Calculated properties

We ran r²SCAN ΔSCF on r²SCAN+rVV10 geometries on an F atom (in C4HF6; bonded to C; F-C 1.30 Å; one of 2 alike) of reacted hexafluorobutadiene (turned into C4HF6 (with H from the slab, on Hf and O)) on (001)-oriented monoclinic HfO₂ after surface hydroxylation (7.6 × 10¹⁴ OH/cm² in bridging sites) (adsorption density 0.95 nm⁻²) (remark: its lab check passed, but had no case like this; other products may be lower) and found that its F 1s core ionization energy (relative to the vacuum level of the surface with no adsorbate, calibrated using one experimental peak) is 694.15 eV.
We ran r²SCAN ΔSCF on HSE06 geometries on an added F atom (bonded to 1 Si at 1.60 Å; 0.9 Å into the amorphous SiO2 from the Si0.5Ge0.5/SiO2 interface at the channel's lower face) at a Si dangling bond (backed by one Ge, one O and one Si) with added F (charge 0; 0.2 Å into the amorphous SiO2 from the Si0.5Ge0.5/SiO2 interface at the channel's lower face) in a stack of HfO₂/SiO₂ dielectric stack on the (001) surface of Si₀.₅Ge₀.₅ constrained in plane to the Si lattice constant (remark: atoms' shifts narrowly missed their lab check; one small model of the interface; the alloy is an ordered stand-in) and found that its F 1s core-level energy below the Si₀.₅Ge₀.₅ valence band maximum, with one-point calibration to experiment is 686.16 eV.
When an F atom (bonded to C; F-C 1.36 Å; one of 3 alike) of intact adsorbed hexafluorobutadiene on bare, unpassivated (10-10) AlN (adsorption density 1.08 nm⁻²) is calculated with HSE06 ΔSCF on r²SCAN+rVV10 geometries (remark: its lab check passed, but had no case like this; at best metastable, as a reacted form is lower), the F 1s core ionization energy (relative to the vacuum level of the surface with no adsorbate, calibrated using one experimental peak) is 691.53 eV.
We ran HSE06 ΔSCF on r²SCAN+rVV10 geometries on a surface F atom (bonded to Si, and to Al of the adsorbate; 0.1 Å above the adsorbate-free surface's top heavy atom) beside reacted AlEt3 (split into C4H10AlF (with F from the slab, on F) and C2H5 (on Si)) on (0001)-oriented β-Si₃N₄ with 6.0 F per nm² and 6.0 NH per nm² (adsorption density 0.67 nm⁻²) (remark: its lab check passed, but had no case like this; other products may be lower) and found that its F 1s core ionization energy (relative to the vacuum level of the surface with no adsorbate, calibrated using one experimental peak) is 692.79 eV.
When an F atom (in F3Si; bonded to Si, and to Ga of the surface) of reacted SiF4 (split into F3Si (on Ga and O) and F (on Ga)) on clean β-Ga₂O₃(010) slab (adsorption density 0.73 nm⁻²) is calculated with r²SCAN ΔSCF on r²SCAN+rVV10 geometries (remark: its lab check passed, but had no case like this; the surface is metastable, as it has a lower form; other products may be lower), the F 1s core ionization energy (relative to the vacuum level of the surface with no adsorbate, calibrated using one experimental peak) is 693.88 eV.
We ran PBEsol ΔSCF on r²SCAN+rVV10 geometries on an F atom (bonded to 2 Mg of the surface) of reacted XeF2 (split into Xe (with no bond to the surface) and 2 × F (on Mg)) on bare, unpassivated (100) MgO (adsorption density 0.71 nm⁻²) (remark: its lab check passed, but had no case like this; other products may be lower) and found that its F 1s core ionization energy (relative to the vacuum level of the surface with no adsorbate, calibrated using one experimental peak) is 687.78 eV.
We ran r²SCAN ΔSCF on r²SCAN+rVV10 geometries on an F atom (bonded to In of the surface) of reacted ClF3 (split into ClF2 (on In and O) and F (on In)) on uncovered (111) face of In₂O₃ in its bixbyite form (adsorption density 0.56 nm⁻²) (remark: its lab check passed, but had no case like this; other products may be lower) and found that its F 1s core ionization energy (relative to the vacuum level of the surface with no adsorbate, calibrated using one experimental peak) is 688.94 eV.
We ran PBEsol ΔSCF on r²SCAN+rVV10 geometries on an F atom (bonded to Zr of the surface) of reacted SiMe3F (split into C3H9Si (on O) and F (on Zr)) on bare, unpassivated (-111) surface of the monoclinic polymorph of ZrO₂ (adsorption density 0.75 nm⁻²) (remark: its lab check passed, but had no case like this; other products may be lower) and found that its F 1s core ionization energy (relative to the vacuum level of the surface with no adsorbate, calibrated using one experimental peak) is 689.02 eV.
We ran PBEsol ΔSCF on r²SCAN+rVV10 geometries on an F atom (bonded to Al of the surface; one of 2 alike) of reacted hexafluorobutadiene (split into 2 × F (on Al) and C4F4 (on Al)) on bare Al(111) (coverage 0.91 per nm²) (remark: its lab check passed, but had no case like this; other products may be lower) and found that its BE(F 1s) relative to the Fermi edge with single-line experimental calibration is 683.73 eV.
When an F atom (bonded to 2 Ti of the surface) of reacted MoF6 (split into F4MoO (with O from the slab, on O and Ti) and 2 × F (on Ti)) on bare rutile TiO2(110) (coverage 0.87 per nm²) is calculated with r²SCAN ΔSCF on r²SCAN+rVV10 geometries (remark: its lab check passed, but had no case like this; other products may be lower), the F 1s core ionization energy (relative to the vacuum level of the surface with no adsorbate, calibrated using one experimental peak) is 690.51 eV.
When an added F atom (bonded to 1 Zn at 2.02 Å and 1 Hf at 2.04 Å with an angle of 122°; 0.5 Å into the amorphous HfO2 from the interface) at an O vacancy with added 2 F (charge +2; 1.5 Å into the amorphous HfO2 from the interface) in a stack of all-amorphous HfO₂-on-InGa₃Zn₂O₈ stack is calculated with PBEsol ΔSCF on HSE06 geometries (remark: atoms' shifts narrowly missed their lab check; one small model of the interface; includes a wider rearrangement of the stack), the core-level F 1s binding energy (on a scale that puts the mean O 1s line of the amorphous HfO2 at 531 eV, calibrated to one measured line of each element) is 685.37 eV.
When an added F atom (bonded to 1 Zr at 2.15 Å and 3 Ti at 2.18 to 2.22 Å; 1.1 Å outside the electrode's outer plane that the polarization points towards) at F on O's site (1.1 Å outside the electrode's outer plane that the polarization points towards) in a stack of orthorhombic Hf0.5Zr0.5O2 between TiN(111) electrodes is calculated with r²SCAN ΔSCF (remark: atoms' shifts narrowly missed their lab check; one small model of the interface; includes a wider rearrangement of the stack; atoms move off their sites; the stack's own moments are left out; the oxide's binding energies are probably too high), the F 1s XPS peak position in binding energy (EF = 0, calibrated to one measured peak) is 687.03 eV.